First-principles data

crystal, space group, theory, result
Y4Ru7Ge6, Im-3m, r2SCAN, unscreened plasma frequency 2.34 eV; rms band velocity at the Fermi level 2.44 ×10⁵ m/s; ρ_0λ product 24.8 ×10⁻¹⁶ Ω m²
HfAuZn, P63/mmc, r2SCAN, C_abs/V of a small sphere in water (400–700 nm) 15 μm²/μm³; C_abs/V of a small sphere in water (700–1350 nm) 5.1 μm²/μm³